Calculated properties

Calculations on a freestanding (110)-oriented ZrO2 thin film 8 cation layers thick, cut from the ferroelectric orthorhombic Pca2_1 phase (polar axis c, with 1 × (O replaced by 2 F) on each face per 37 Å² cell) with r²SCAN+rVV10 (remark: not checked against measurements) yield a ⟨q_Bader⟩ of cations in cation layer 1 (surface layer = 1, average of both faces) of 2.68 e, a ⟨q_Bader⟩ of cations in cation layer 2 (surface layer = 1, average of both faces) of 2.68 e, a ⟨q_Bader⟩ of cations in cation layer 3 (surface layer = 1, average of both faces) of 2.68 e and a ⟨q_Bader⟩ of cations in cation layer 4 (surface layer = 1, average of both faces) of 2.68 e. Calculations on an M-phase (P21/c) HfO2 (-111) film with 5 layers of metal ions and vacuum on both sides (with 2 H2O taken up on each face per 44 Å² cell) with r²SCAN+rVV10 (remark: not checked against measurements) yield a ⟨q_Bader⟩ of cations in cation layer 1 (surface layer = 1, average of both faces) of 2.65 e, a ⟨q_Bader⟩ of cations in cation layer 2 (surface layer = 1, average of both faces) of 2.66 e and a ⟨q_Bader⟩ of cations in cation layer 3 (surface layer = 1, average of both faces) of 2.66 e. With r²SCAN+rVV10, we obtain for an isolated slab with 8 metal-atom layers built from bulk P42/nmc Hf0.5Zr0.5O2 in the (100) orientation (indexed on a 3.6 × 3.6 × 5.2 Å cell, Hf and Zr in alternate planes, with 3 × (O replaced by 2 F) on each face per 37 Å² cell) (remark: not checked against measurements; it may have no barrier to the lower form; only metastable) a layer-averaged cation Bader charge (cation layer 1, numbered from the side with the higher vacuum level) of 2.75 e, a layer-averaged cation Bader charge (cation layer 2, numbered from the side with the higher vacuum level) of 2.70 e, a layer-averaged cation Bader charge (cation layer 3, numbered from the side with the higher vacuum level) of 2.68 e, a layer-averaged cation Bader charge (cation layer 4, numbered from the side with the higher vacuum level) of 2.68 e, a layer-averaged cation Bader charge (cation layer 5, numbered from the side with the higher vacuum level) of 2.69 e and a layer-averaged cation Bader charge (cation layer 6, numbered from the side with the higher vacuum level) of 2.68 e. Calculations on a free-standing (100) film of 6 cation layers cut from brookite (Pbca) TiO2 (indexed on a 9.2 × 5.4 × 5.1 Å cell, with 3 HF taken up on each face per 28 Å² cell) with r²SCAN+rVV10 (remark: not checked against measurements) yield a ⟨q_Bader⟩ of cations in cation layer 1 (surface layer = 1, average of both faces) of 2.40 e, a ⟨q_Bader⟩ of cations in cation layer 2 (surface layer = 1, average of both faces) of 2.35 e and a ⟨q_Bader⟩ of cations in cation layer 3 (surface layer = 1, average of both faces) of 2.35 e.